Simulation summary

phonons alone in r2SCAN, at 300 K run on CuBe2AlB2 [P-4m2] finished: r2SCAN electron mean free path at 300 K = 12.6 nm
phonons alone in r2SCAN, at 300 K run on Li2PdF [R-3m] finished: r2SCAN electron mean free path at 300 K = 37.1 nm
phonons alone in r2SCAN, at 300 K run on BaTl2 [P63/mmc] finished: r2SCAN electron mean free path at 300 K = 27.8 nm
phonons alone in r2SCAN, at 300 K run on Ta2Te [P4/nmm] finished: r2SCAN electron mean free path at 300 K = 2.0 nm
phonons alone in r2SCAN, at 300 K run on RbIrP [P4/nmm] finished: r2SCAN electron mean free path at 300 K = 13.7 nm
phonons alone in r2SCAN, at 300 K run on BaIr2Si2 [I4/mmm] finished: r2SCAN electron mean free path at 300 K = 17.6 nm
phonons alone in r2SCAN, at 300 K run on RhPdBe2 [P4/mmm] finished: r2SCAN electron mean free path at 300 K = 25.8 nm
phonons alone in r2SCAN, at 300 K run on Ca3Ir4Ga4 [I-43m] finished: r2SCAN electron mean free path at 300 K = 5.1 nm
phonons alone in r2SCAN, at 300 K run on ThBiSb [I4/mmm] finished: r2SCAN electron mean free path at 300 K = 16.7 nm
phonons alone in r2SCAN, at 300 K run on MgIr3Al2 [Cmmm] finished: r2SCAN electron mean free path at 300 K = 74.9 nm
phonons alone in r2SCAN, at 300 K run on LuYCd2 [Fm-3m] finished: r2SCAN electron mean free path at 300 K = 6.1 nm
phonons alone in r2SCAN, at 300 K run on Nb2GeB2 [P-6m2] finished: r2SCAN electron mean free path at 300 K = 8.1 nm
phonons alone in r2SCAN, at 300 K run on Pd3Hg [I4/mmm] finished: r2SCAN electron mean free path at 300 K = 20.5 nm
phonons alone in r2SCAN, at 300 K run on ScRhH [P4/mmm] finished: r2SCAN electron mean free path at 300 K = 19.2 nm
phonons alone in r2SCAN, at 300 K run on NaLi2PdAu2 [P4/mmm] finished: r2SCAN electron mean free path at 300 K = 22.3 nm
phonons alone in r2SCAN, at 300 K run on InSn [Pmmm] finished: r2SCAN electron mean free path at 300 K = 5.9 nm
phonons alone in r2SCAN, at 300 K run on Ni5Be2H2 [I4/mmm] finished: r2SCAN electron mean free path at 300 K = 17.1 nm
phonons alone in r2SCAN, at 300 K run on Sr2IrH6 [Fm-3m] finished: r2SCAN electron mean free path at 300 K = 15.6 nm
phonons alone in r2SCAN, at 300 K run on Y3NiGa5 [P-62m] finished: r2SCAN electron mean free path at 300 K = 9.2 nm
phonons alone in r2SCAN, at 300 K run on Co2BeAl [Fm-3m] finished: r2SCAN electron mean free path at 300 K = 27.5 nm
phonons alone in r2SCAN, at 300 K run on SrBeSi [P-6m2] finished: r2SCAN electron mean free path at 300 K = 7.5 nm
phonons alone in r2SCAN, at 300 K run on LiPt2Be [P4/mmm] finished: r2SCAN electron mean free path at 300 K = 34.5 nm
phonons alone in r2SCAN, at 300 K run on Ti2NbB4 [Pmm2] finished: r2SCAN electron mean free path at 300 K = 17.1 nm
phonons alone in r2SCAN, at 300 K run on YThP2 [I41/amd] finished: r2SCAN electron mean free path at 300 K = 12.2 nm
phonons alone in r2SCAN, at 300 K run on Sc3SiS2 [Immm] finished: r2SCAN electron mean free path at 300 K = 11.0 nm
phonons alone in r2SCAN, at 300 K run on HfRh2Be [Fm-3m] finished: r2SCAN electron mean free path at 300 K = 32.4 nm
phonons alone in r2SCAN, at 300 K run on LiLuPd2 [P4/mmm] finished: r2SCAN electron mean free path at 300 K = 23.0 nm
phonons alone in r2SCAN, at 300 K run on YGaAl [P-6m2] finished: r2SCAN electron mean free path at 300 K = 7.5 nm
phonons alone in r2SCAN, at 300 K run on Li2Al5H [R-3m] finished: r2SCAN electron mean free path at 300 K = 15.0 nm
phonons alone in r2SCAN, at 300 K run on CaRh2B2 [Fddd] finished: r2SCAN electron mean free path at 300 K = 11.6 nm
phonons alone in r2SCAN, at 300 K run on CaF [P4/nmm] finished: r2SCAN electron mean free path at 300 K = 38.4 nm
phonons alone in r2SCAN, at 300 K run on Li3Pd2Pt [P-3m1] finished: r2SCAN electron mean free path at 300 K = 31.9 nm